Simulation summary

Si(100)-2×1 surface saturated with H–Si–Si–OH dimers, all oriented the same way within a row, surface Si atom (bonded to H and 2 Si, and to Cl of the adsorbate; 1.5 Å below the adsorbate-free surface's top heavy atom) beside reacted Cl2 (split into 2 × Cl (on Si)), θ = 0.85 nm⁻² by r2SCAN+rVV10 (remark: other products may be lower) -> d_Si-H 1.49 angstrom, d(Si–Si) 2.35 angstrom, distance from surface Si to the bonded Cl atom of the adsorbate 2.09 angstrom
WO3(a) → WO2(a) + O(a) on the W(110) facet by rev-vdW-DF2 (remark: this method missed its lab check) -> activation energy from the adsorbed reactant 0.49 eV, energy of the activated complex relative to the reactant in the gas phase -5.54 eV
gaseous (COF)2, name: oxalyl fluoride by ωB97M-V without VV10//ωB97X-D3(BJ) -> permanent electric dipole moment 0.00 D, rotationally averaged electronic polarisability in the static limit 4.74 Å3
cubic Cu [Fm-3m], free-standing (111) slab, 1.86 nm thick,, thickness: 9 atomic layers, top-side adsorbate: ordered F at 9 atoms/nm², temperature: 300 K, transport direction: [10-1], partitioning: atomic-sphere projection by r²SCAN -> relative contribution of atomic layer 6 from the top to the ballistic conductance 11.4 %, relative contribution of atomic layer 7 from the top to the ballistic conductance 11.5 %, relative contribution of atomic layer 8 from the top to the ballistic conductance 10.9 %, relative contribution of atomic layer 9 from the top to the ballistic conductance 11.1 %
bare (0001)-oriented ruthenium surface, ordered monolayer of the sulfonic acid C4H10O3S (R-SO3H → RSO3* + ½ H2, R = butyl), grafting density 4.54 molecules/nm², 2 per simulation cell by rev-vdW-DF2 (remark: this kind of calculation missed its lab check; such changes were mostly too negative) -> overlayer-induced change in work function ΔW -3.07 eV
amorphous InGaZnO4 of low density (5.24 g/cm³), O atom (bonded to 3 In and 1 Zn; to 2 In and 1 Zn without the defect; 2.79 Å from the defect) at interstitial H (charge -1; as H on metal; nearest metals In at 1.8 Å, In at 2.8 Å, Ga at 3.0 Å, Zn at 3.2 Å and In at 3.3 Å) by LAK on r2SCAN geometries (remark: such values missed their lab check; a learned potential made the glass; usually not the lowest form at this charge; includes a lasting rearrangement of the glass) -> NQCC C_Q for ¹⁷O 3.69 MHz
gaseous NiF(dmap), name: (1-dimethylamino-2-propoxo)fluoronickel by ωB97M-V without VV10//ωB97X-D3(BJ) -> permanent electric dipole moment 4.92 D
a-Al2O3 with a surface OH coverage of 7.2 per nm², reaction O-H* + Mo(PhEt)2 → O-Mo(PhEt)(PhEt·H)* (Mo(PhEt)2 = bis(ethylbenzene)molybdenum) at a full inhibitor layer of acetic acid (bound by AcOH + OH* → C2H3O2* + H2O; 5.4 per nm²), less one molecule per cell,, supercell area of 1.11 nm² by r2SCAN+rVV10 (remark: not checked against measurements; a surface atom is drawn up, over an unknown barrier; one patch of a glass that a learned potential made; the reference layer relaxed to a lower form; the slab has a lower form) -> reaction energy to the adsorbed products, relative to the separated reactants 1.31 eV
the reactant complex of the gas-phase reaction MoO2Br2 + HOSiH2OSiH2OH → MoO2(OSiH2OSiH2OH)Br + HBr, singlet; second reactant: a molecular model of a pair of neighbouring silanols; surface modeled: silica by ωB97X-D3(BJ) -> d(Mo–Br) for the bond broken by the reaction 2.52 angstrom, Mayer bond order of the reaction's scissile Mo–Br bond 0.87, d(H–O) for the bond broken by the reaction 0.97 angstrom, Mayer bond order of the reaction's scissile H–O bond 0.90, Mo-O internuclear distance for the bond formed in going from reactants to products 2.40 angstrom, MBO(Mo–O) for the bond formed during the reaction 0.22
amorphous W80P20, melt-quenched, atoms at rest by r2SCAN + Kubo-Greenwood on PBEsol geometries (remark: this method missed its lab check on glasses; a learned potential made the glass) -> residual dc resistivity 149 μΩ·cm
a-SiO2 with a surface OH coverage of 4.1 per nm², reaction O-H* + Ru(chd)(CO)3 → O-Ru(CO)3(chd·H)* (Ru(chd)(CO)3 = tricarbonyl(1,3-cyclohexadiene)ruthenium) at a full inhibitor layer of acetic acid (bound by AcOH + OH* → C2H3O2* + H2O; 3.4 per nm²), less one molecule per cell,, surface cell area 1.45 nm², p = 10 Pa by transition-state theory on rev-vdW-DF2//r2SCAN+rVV10 (remark: not checked against measurements; an unconfirmed saddle; one patch of a glass that a learned potential made; the product can fall back, so it assumes a further step that takes 1 s; the slab has a lower form; with estimated vibrations) -> log10 of the site-normalised net rate (s⁻¹) at 150 °C, parallel reactions not considered -17.6, log10 of the site-normalised net rate (s⁻¹) at 250 °C, parallel reactions not considered -17.2, log10 of the site-normalised net rate (s⁻¹) at 350 °C, parallel reactions not considered -16.9
BPSG with an atomic ratio B:P:Si = 3:2:14 (modeled as Si28B6P4O75), one Ne atom, at one cell's bottleneck, in a ring of 5 Si, 1 B, 1 P and 7 O atoms, centred 2.25 Å from the nearest atom of the undisturbed glass, closest contact Ne to B 2.47 Å by r2SCAN on r2SCAN+rVV10 geometries (remark: not checked against measurements; the glass is a bond-switching model) -> E_a for permeation (highest transition state on the easiest route through the glass vs. the free gas) 0.29 eV, overall diffusion barrier along the optimal minimum-energy path (MEP) through the glass, referenced to the lowest-energy site 0.36 eV
amorphous In-Ga-Zn-O (In:Ga:Zn = 1:4:1), Ga atom (neighbours O at 1.87, 1.95, 1.97, 1.97, 2.11 and 2.29 Å; nearest metal Ga at 2.89 Å; 4.45 Å from the defect) at an O vacancy (charge +1; the missing O was bonded to 1 In and 1 Ga; nearest metals Ga at 1.9 Å, In at 1.9 Å, Ga at 2.7 Å, Zn at 3.0 Å and Ga at 3.6 Å) by LAK on r2SCAN geometries (remark: a learned potential made the glass; this form is never the stable one in HSE06) -> s-projected atomic spin population (PAW sphere) 0.002 electrons, p spin population ρ_p inside the atom's PAW sphere 0.002 electrons, l = 2 spin population in the atom's PAW augmentation sphere 0.001 electrons
gas-phase reaction Nb(NEt2)5 + NH3 → Nb(NH2)(NEt2)4 + HNEt2 by ωB97M-V//PBE0-D3(BJ) (remark: not checked against measurements) -> reaction enthalpy at 298 K -15.8 kJ/mol, ΔG (298 K, 1 bar) -34 kJ/mol, ΔG (500 K, 1 bar) -47 kJ/mol, ΔG (700 K, 1 bar) -60 kJ/mol
bare TiN(100), inhibitor layer of acetylacetone (enol) (bound by Hacac → C5H7O2* + ½ H2), 1.78 nm² cell by r2SCAN+rVV10 (remark: this method missed its lab check on layers' densities and losses; its electronic state is in doubt) -> differential adsorption reaction energy per molecule, 0 → 0.6 molecules/nm² (negative = exothermic) -2.22 eV, differential adsorption reaction energy per molecule, 0.6 → 1.1 molecules/nm² (negative = exothermic) -2.36 eV, differential adsorption reaction energy per molecule, 1.1 → 1.7 molecules/nm² (negative = exothermic) -2.40 eV, differential adsorption reaction energy per molecule, 1.7 → 2.2 molecules/nm² (negative = exothermic) -2.42 eV, differential adsorption reaction energy per molecule, 2.2 → 2.8 molecules/nm² (negative = exothermic) -2.40 eV, differential adsorption reaction energy per molecule, 2.8 → 3.4 molecules/nm² (negative = exothermic) -1.95 eV
cubic Nb [Im-3m], isolated [110] nanowire with a diameter of 0.45 nm, made, 4 atoms/cell, 300 K, I ∥ wire axis by RPBE on rescaled r2SCAN geometries (remark: not checked against measurements; the k-mesh may miscount a channel; run without spin, though it may be magnetic) -> G_ball 5.86 G₀, specific ballistic conductance G_b/A 2.88 ×10¹⁵ S/m², ratio of ballistic conductance per cross-sectional area to that of the bulk 1.57, bulk-normalized conductivity (CRTA, same τ as bulk) 1.42
MgAl2O4 spinel [Fd-3m], C on Al's site by HSE06 -> nearest-neighbour C–O distance, charge state +1 1.27 angstrom, off-centre displacement of the C atom at charge +1 1.06 angstrom, nearest-neighbour C–O distance, charge state 0 1.38 angstrom, off-centre displacement of the C atom at charge 0 0.71 angstrom, nearest-neighbour C–O distance, charge state -1 1.29 angstrom, off-centre displacement of the C atom at charge -1 1.45 angstrom
GaAs, N_As–V_As complex, charge -1, C1 symmetry, atom: the defect's N, with 4 Ga as neighbours by r²SCAN -> largest principal self-force constant with all other atoms frozen 10.8 eV/Å², on-site force constant along the intermediate principal axis (all other atoms fixed) 10.2 eV/Å², smallest eigenvalue of the on-site force-constant matrix with all other atoms held fixed 8.08 eV/Å²
(Zn, Zr)-codoped w-Al0.75Sc0.25N with Zn on 4.17% and Zr on 4.17% of cation sites, zero pressure, one Al32Sc12Zr2Zn2N48 SQS by LDA -> longitudinal bulk acoustic wave velocity along the c axis, open circuit 8.52 km s⁻¹
isolated neutral N–Ir diatomic system, lowest potential curve found, separated-atom asymptote set to zero by scalar-relativistic PBE0 (remark: not checked against measurements; lacks spin-orbit coupling, which matters here) -> interatomic potential energy U(r) at r = 0.8 Å 134.3 eV, interatomic potential energy U(r) at r = 0.9 Å 73.13 eV, interatomic potential energy U(r) at r = 1 Å 38.37 eV, interatomic potential energy U(r) at r = 1.1 Å 18.19 eV, interatomic potential energy U(r) at r = 1.2 Å 6.447 eV, interatomic potential energy U(r) at r = 1.3 Å -0.172 eV
Ge(100)-(2×1), with one H on each dimer atom, SiH4 adsorbed, 1.28 nm² cell, gas at 10 Pa by transition-state theory on optB88-vdW//r2SCAN+rVV10 (remark: not checked against measurements) -> common logarithm of the fraction of sites occupied by the intact molecule at equilibrium at 250 °C, disregarding reactions -7.7
substitutional Mo at one S site next to a vacant S site in the same S plane of freestanding single-layer 2H-MoS2 by HSE06 -> most stable charge state for E_F at midgap 0.00 e, upper end of the range of stable charges 1 e, stable charge state, min. -1 e
clean Si(001)-(2×1) under −1.5% biaxial strain, reaction Al (second layer) + Si (top layer) → Al (top layer) + Si (second layer) (direct exchange between the top two layers; the two bonded atoms swap places directly, with no adatom or vacancy to help), surface supercell of 2.29 nm² by HSE06-D3(BJ)//r2SCAN+rVV10 (remark: not checked against measurements; its electronic state is in doubt; the reference surface relaxed to a lower form) -> E_act 1.44 eV, activation energy of the reverse reaction 1.89 eV
wurtzite GaN [P63mc], Sb on N's site, charge +2, spin 1, about C1 symmetry, nucleus: Ga with 3 N at 1.89 to 1.90 Å and 1 Sb at 2.51 Å, 2.51 Å from the atom with the most spin by r2SCAN on HSE06 geometries (remark: the ground state is unsure) -> ⁶⁹Ga nuclear quadrupole coupling eQV_zz/h 56.5 MHz, local spin population from Voronoi analysis 0.095 electrons
adlayer of atomic Si on Si-terminated tetragonal WSi2(112), A = 1.24 nm² by optB88-vdW//rev-vdW-DF2 (remark: not checked against measurements; the surface itself rearranges) -> ΔE_f per adsorbate at 7.2 nm^-2 vs. SiH4(g) and H2(g), mean 0.02 eV, ΔE_f per adsorbate at 14.5 nm^-2 vs. SiH4(g) and H2(g), mean 0.06 eV, ΔE_f per adsorbate at 16.9 nm^-2 vs. SiH4(g) and H2(g), mean 0.13 eV
electron-induced breakup of a free B(SH) molecule into atomic boron, the SH⁺ cation and 2 outgoing electrons by r2SCAN-D4//ωB97X-D3(BJ) (remark: not checked against measurements) -> thermochemical threshold at 0 K 14.44 eV
hexagonal La2O3 [P-3m1], point defect Zr_La, net magnetization 1 μB (q = 0), 0 μB (q = -1) by r²SCAN (remark: such barriers missed their lab check, and real ones can be far lower) -> ΔE_b for electron capture, q = 0 (classical, from potential energy curves along the configuration coordinate) 0.07 eV
monoclinic HfO2 [P2_1/c], point defect Ta_i, charge +2, spin 1/2, about C1 symmetry, nucleus: O with 3 Hf at 2.11 to 2.32 Å and 1 Ta at 2.19 Å, 2.19 Å from the atom with the most spin by DD-PBE0 on HSE06 geometries (remark: the sign means little, as η is near 1) -> e²qQ/h for ¹⁷O 2.75 MHz
bare (111)-oriented aluminum surface, adsorbed atomic Cl, θ = 0.91 nm⁻² by r2SCAN on r2SCAN+rVV10 geometries -> work function after adsorption 4.58 eV
H-covered Si(001)-2×1, with its top two layers of Ge, reaction H* + H* → H2(g) (recombinative desorption; both atoms leave one Ge atom) with both atoms from the first of two neighbouring top atoms that aren't dimerised (GeH-H and GeH-H), 2.36 nm² cell by HSE06-D3(BJ)//r2SCAN+rVV10 (remark: r2SCAN+rVV10 missed its lab check on barriers) -> E_act 1.73 eV, reverse barrier from the adsorbed products 0.70 eV
beta-Ga2O3 [C2/m], C on O's site next to F on O's site, charge -1, on the O site with 4 Ga at 1.87 to 2.07 Å and the O site with 3 Ga at 1.84 to 1.94 Å, atom: Ga with 1 C at 1.93 Å, 4 O at 1.96 to 2.08 Å and 1 F at 2.36 Å, 1.9 Å from the defect by HSE06 ΔSCF on r2SCAN geometries (remark: such values missed their lab check, which had only other elements) -> Ga 2p BE shift referenced to the same crystallographic site in the pristine host -1.01 eV, Ga 2p core-level binding energy shift relative to the average over Ga sites in the perfect crystal -1.05 eV
amorphous Si3N4 with 4.3 NH2 and 4.3 NH per nm², reaction N-H* + Ru(EtCp)2 → N-Ru(EtCp)* + EtCpH (Ru(EtCp)2 = bis(ethylcyclopentadienyl)ruthenium) at a full inhibitor layer of benzotriazole (bound by benzotriazole + NH2* → C6H4N3* + NH3; 3.4 per nm²), less one molecule per cell,, 1.16 nm² cell, gas at 10 Pa by transition-state theory on optB88-vdW//r2SCAN+rVV10 (remark: not checked against measurements; its edge-sharing tetrahedra may be unusually reactive; one patch of a glass that a learned potential made; the slab has a lower form; with estimated vibrations) -> log10 of the site-normalised net rate (s⁻¹) at 150 °C, parallel reactions not considered -19.6, log10 of the site-normalised net rate (s⁻¹) at 250 °C, parallel reactions not considered -15.3, log10 of the site-normalised net rate (s⁻¹) at 350 °C, parallel reactions not considered -13.1